Calculated properties

With HISS, we obtain for missing O atom with H added, near the boundary of amorphous SiO2 on amorphous InGaZnO4 (model 2) (depth in a-SiO2 = 1.8 Å, relative to interface 2) (remark: one site in one model; includes a wider rearrangement of the stack; not checked against measurements) a binding energy (positive if bound) relative to a free H atom (charge +1 before and after) of 4.11 eV and a binding energy (positive if bound) relative to a free H atom (Fermi level at the CBM of amorphous InGaZnO4) of 3.45 eV. With HSE06, we obtain for near-interfacial V_O defect with one H atom added, a-HfO2 on a-In3GaZn2O8 (depth in a-HfO2 = 5.1 Å, relative to interface 1) (remark: one site in one model; the defect moves or rebonds away from this site; a lower structure may be missing; the passivant doesn't stay bonded at the defect; not checked against measurements) a binding energy (positive if bound) relative to a free H atom (Fermi level at the VBM of amorphous In3GaZn2O8) of 4.78 eV, a binding energy (positive if bound) relative to a free H atom (Fermi level at mid-gap of amorphous In3GaZn2O8) of 3.64 eV and a binding energy (positive if bound) relative to a free H atom (Fermi level at the CBM of amorphous In3GaZn2O8) of 2.51 eV. Calculations on a Si dangling bond (backed by two C and one N) with added H near the interface of nitrided SiO2 on 4H-SiC(11-20) (depth 0.7 Å in 4H-SiC, interface 2) with HISS (remark: one site in one model; a lower structure may be missing; the same calculation in HSE06 missed its lab check) yield a binding energy (positive if bound) relative to a free H atom (charge 0 before and after) of 3.99 eV, a binding energy (positive if bound) relative to a free H atom (Fermi level at the VBM of 4H-SiC) of 2.33 eV, a binding energy (positive if bound) relative to a free H atom (Fermi level at mid-gap of 4H-SiC) of 3.99 eV and a binding energy (positive if bound) relative to a free H atom (Fermi level at the CBM of 4H-SiC) of 3.55 eV. Calculations on near-interfacial V_O defect with one H atom added, a-Al2O3 on a-InGaZnO4 (depth in a-InGaZnO4 = 6.6 Å, relative to interface 2) with HISS (remark: one site in one model; a lower structure may be missing; the passivant doesn't stay bonded at the defect; includes a wider rearrangement of the stack; not checked against measurements) yield a binding energy (positive if bound) relative to a free H atom (charge +2 before and after) of 2.07 eV, a binding energy (positive if bound) relative to a free H atom (Fermi level at the VBM of amorphous InGaZnO4) of 6.26 eV and a binding energy (positive if bound) relative to a free H atom (Fermi level at mid-gap of amorphous InGaZnO4) of 4.49 eV.